Computed values

| Compound | Case | Theory | Remark | Result |
|---|---|---|---|---|
| aqueous Si–O scission in a SiF₃-OSi(OH)₃ cluster used to model SiO₂ (H2O as the attacking species, H₂PO₄⁻ as the assisting anion) | 3 further explicit waters, etchant at 1 mol/L, associative path | ωB97M-V/SMD//B3LYP-D4 | this method missed its lab check | Gibbs energy change ΔG for forming the prereaction complex from the separated reactants at 25 °C -0.1 kJ mol⁻¹; G(first intermediate, adduct) − G(separated reactants) at 25 °C -8.4 kJ mol⁻¹; Gibbs free energy of the second intermediate (adduct) relative to the separated reactants at 25 °C -25.6 kJ mol⁻¹; Gibbs free energy of the third intermediate (adduct) relative to the separated reactants at 25 °C 17.5 kJ mol⁻¹; ΔG_TS4 relative to the sum of the isolated reactants (Si-O scission, T = 25 °C) 20.0 kJ mol⁻¹; G(product complex) − G(separated reactants) at 25 °C 3.3 kJ mol⁻¹ |
| the aqueous cleavage of the Si-O bond of Si(OH)-O at a corner of the cube Si8O12, whose other corners bear H (a cluster model of SiO2) by F⁻ | 3 further explicit waters, etchant at 1 mol/L, associative path | PBE0-D3(BJ)/SMD//B3LYP-D4 | this method missed its lab check | Gibbs energy change ΔG for forming the prereaction complex from the separated reactants at 25 °C 12.2 kJ mol⁻¹; free energy of the Si–F bond-forming transition state TS1 relative to the isolated reactants at 25 °C 119.0 kJ mol⁻¹; Gibbs free energy of the intermediate (adduct) relative to the separated reactants at 25 °C 15.4 kJ mol⁻¹; ΔG(isolated reactants → transition state 2) for cleavage of the Si–O bond at 25 °C 66.4 kJ mol⁻¹; G(product complex) − G(separated reactants) at 25 °C 22.2 kJ mol⁻¹ |
| Si–Si bond oxidation by H₂O₂ in the presence of HCl in water (SiH₂(SiH₃)-SiH₃ cluster model of Si) | 3 further explicit waters, etchant at 1 mol/L, its parts already together, one-step oxidation | ωB97M-V/SMD//B3LYP-D4 | this method missed its lab check | Gibbs energy change ΔG for forming the prereaction complex from the separated reactants at 25 °C 27.4 kJ mol⁻¹; Gibbs energy of the transition state relative to the separated reactants (2 Si-O bonds form, Si-Si breaks, O-O breaks and H transfer, 25 °C) 143.0 kJ/mol; G(product complex) − G(separated reactants) at 25 °C -472.1 kJ mol⁻¹ |
| H₂F₃⁻-induced splitting of GeH₂(SiH₃)-SiH₃ (SiGe model cluster) at its Ge–Si bond under aqueous conditions | 3 further explicit waters, etchant at 1 mol/L, direct path with no adduct | ωB97M-V/C-PCM//B3LYP-D4 | this method missed its lab check | Gibbs energy change ΔG for forming the prereaction complex from the separated reactants at 25 °C 36.7 kJ mol⁻¹; Gibbs free energy of the transition state (Ge–F formation, Ge–Si cleavage, 2 H transfers) relative to the separated reactants at 25 °C 179.9 kJ mol⁻¹; G(product complex) − G(separated reactants) at 25 °C 27.5 kJ mol⁻¹ |